Task: estimate the DFT-r2SCAN result for AlLaNb2O8 in Cm.
Answer: average nearest-neighbor distance at the 6-coordinate La site 2.367 Å

Q: What does DFT-PBEsol give for LaTaO4 in C2/m?
A: The average nearest-neighbor distance at the 6-coordinate La site is 2.405 Å.

Task: estimate the DFT-PBEsol result for As4LaMg4Rb in P2/m.
Answer: average nearest-neighbor distance at the 6-coordinate La site 3.136 Å